Computed values

[r2SCAN meta-GGA] MgMnTe₂ (P4̄m2) (remark: not the ground state): largest atomic spin magnetic moment = 4.334 Bohr magnetons
[DFT-LDA] MgHfZrAg(110) surface (P4mm), 11.1 Å thick layer: computed band gap = 0.00 eV
[DFT-LDA] Zr₃VN₄ (Pm3̄m) (remark: not the ground state): density of states within about 0.4 eV of the Fermi energy = 0.499 states/eV per atom, spin polarization around the Fermi energy = 29.29 %, largest atomic spin magnetic moment = 1.532 Bohr magnetons
[PBEsol+D3(BJ)] CsKCd2P2 (P-3m1), (11-20) surface, 8.8 Å film: ionization potential (IP) = 3.50 eV
[r2SCAN meta-GGA] ZrNb₂Al (P4/mmm), In substituting for Al, 1 in every 8 substituted: lattice parameter a = 4.035 angstrom, cell length c = 4.613 angstrom, average nearest-neighbor distance at the 12-coordinate dopant site = 3.037 angstrom, change in cell volume per atom = 0.815 %
[HSE06 hybrid DFT] Ti₂IrGe₂(100) surface (C2/m), 8.7 Å thick layer: electron work function = 4.37 eV
[r2SCAN+SOC] ordered HgSe₀.₂₅Te₀.₇₅ (Pmn2₁), Cl substituting for Se, 1 in every 4 substituted (remark: doubtful): substitution energy = -0.06 eV
[r2SCAN meta-GGA] HfTi₃VN₅ (R3m), Fe substituting for vanadium, 1 in every 4 substituted (remark: doubtful: two programs disagree under PBEsol): substitution energy = 1.40 eV
[r2SCAN+rVV10] Sr₃PbTe₄(110) surface (P4/mmm), 16.4 Å thick layer: electron affinity (EA) = 3.00 eV
[DFT (PBEsol)] Pd₄CdGa (P1): density of states within about 0.4 eV of the Fermi energy = 0.371 states/eV per atom, energy relative to the composition-weighted average of Pd₂Cd and Pd₂Ga in their C2/m forms = 7.348 meV per atom
[PBEsol+SOC] Mn₃Ni(100) surface (I4/mmm), 3.5 Å thick layer: specific surface energy = 3.04 J/m2
[DFT (PBEsol)] Fe₅Si₃ (I4/mcm), As substituting for Si (next to 8 Fe and 2 Si), 1 in every 12 substituted: density of states within about 0.4 eV of the Fermi energy = 0.884 states/eV per atom, spin polarization around the Fermi energy = -36.38 %, net spin magnetic moment per cell = 29.84 Bohr magnetons, largest atomic spin magnetic moment = 1.867 Bohr magnetons